Computed values

ωB97M-V/SMD//B3LYP-D4 run on first intermediate (INT1) of the In(OH)2(H2O)-AsH2 + HF2⁻ reaction in water (In–As bond cleavage, cluster model of InAs), 3 further explicit waters, etchant at 1 mol/L, a path on which the metal first binds the new group; at this point: with the bond whole and a new group other than water on the metal finished: IAO charge on the leaving As = -0.17 e, WBI(In–F, new bond) = 0.34